According to HSE06, UGa [P-6m2, hexagonal] has a computed bandgap energy of 0.0 eV. At the HSEsol level, Al9Y3N2 [P-3m1] (on the lattice of Al9In3N2) shows a computed bandgap energy of 0.0 eV. According to WC, Fe5Pt6Co [Cmmm, orthorhombic] has a computed bandgap energy of 0.0 eV. According to r2SCAN, MgPb3S4 [C2/m, monoclinic] has a computed bandgap energy of 1.0 eV. At the r2SCAN level, Al2Ga2S5Se [C2] (-0.75% biaxial strain in the (001) plane) shows a computed bandgap energy of 1.5 eV. According to PBEsol, Cs2RbIrO6 [Fm-3m, cubic] has a computed bandgap energy of 0.6 eV. At the HSEsol level, MoCr4In [F-43m] shows a computed bandgap energy of 0.0 eV. At the HSE06 level, LiTiCoSn [F-43m, cubic] shows a computed bandgap energy of 1.6 eV. At the LDA level, Na3TeF [Pm-3m, cubic] (+1.5% (001) biaxial strain) shows a computed bandgap energy of 2.1 eV. According to PBEsol, CsCl-type RhIn (+0.5% strain applied along the [111] axis) has a computed bandgap energy of 0.0 eV. According to r²SCAN+SOC, Ca2ZnSb2 [C2/m, monoclinic] (remark: doubtful: the gap is so narrow that the bands may be crossed or inverted) has a computed bandgap energy of 0.1 eV. According to mBEEF, Cd3Zn2Se3Te2 [R3m] has a computed bandgap energy of 0.0 eV. According to LDA, W4Se5S3 [Cm, monoclinic] has a computed bandgap energy of 0.9 eV. At the HSE06 level, Ta2Co3NiSi4 [C222] (on the lattice of Hf2Co3NiSi4) shows a computed bandgap energy of 0.0 eV. According to HSE06, Ag2ZnSiS2Te2 [C2] has a computed bandgap energy of 0.7 eV. According to r2SCAN, Fe6IrGa [R-3m, rhombohedral] has a computed bandgap energy of 0.0 eV. According to sX-LDA, ScTaNb [P3m1, trigonal] has a computed bandgap energy of 0.0 eV. At the PBEsol level, NbMoSiC3 [P3m1, trigonal] (P3m1 configuration, 43% heteroatomic pairs) shows a computed bandgap energy of 0.0 eV. At the rev-vdW-DF2 level, Ti2PdNiSi4 [Pm] (-2.4% uniaxial strain along [010]) shows a computed bandgap energy of 0.0 eV. According to HSE06, NiAs-type NbS (-1.5% strain applied along the [11-20] axis) has a computed bandgap energy of 0.0 eV. At the TM level, inverse Heusler Mn2CoGe (remark: doubtful) shows a computed bandgap energy of 0.0 eV. According to PBEsol, Au2SnBi [P3m1] has a computed bandgap energy of 0.0 eV. At the r²SCAN+rVV10 level, TiCr2 [Fd-3m, cubic] (pressure: 16 GPa) shows a computed bandgap energy of 0.0 eV. According to optB88-vdW, C14H10 [P21, monoclinic] (pressure: 3 GPa) has a computed bandgap energy of 2.3 eV. According to AM05, KVCl6 [F-43m, cubic] has a computed bandgap energy of 0.9 eV. At the GW (G0W0@PBE) level, Sc2In2P3F3 [C2, monoclinic] (+3% [010] uniaxial strain, lateral dimensions fixed) shows a computed bandgap energy of 1.3 eV. According to r²SCAN+D3(BJ), C16H15 [P-1, triclinic] (pressure: 0.5 GPa) has a computed bandgap energy of 1.2 eV. According to r2SCAN, ScPt2Zn2 [P4/mmm, tetragonal] (same cell size and shape as LaPt2Zn2) has a computed bandgap energy of 0.0 eV. According to HSE06, Ba3FeSn2O9 [P-3m1, trigonal] (+1.6% [11-20] uniaxial strain, lateral dimensions fixed) has a computed bandgap energy of 0.0 eV. At the LDA+U level, PbSrCrSnO6 [F-43m, cubic] shows a computed bandgap energy of 0.0 eV. According to optB86b-vdW, Zr3O [P6322, hexagonal] (ε_biax = +1% in the (0001) plane, all other strains zero) has a computed bandgap energy of 0.0 eV. At the MS1 level, Lu3IrO6 [R-3, rhombohedral] (same cell size and shape as Sc3IrO6) shows a computed bandgap energy of 2.7 eV.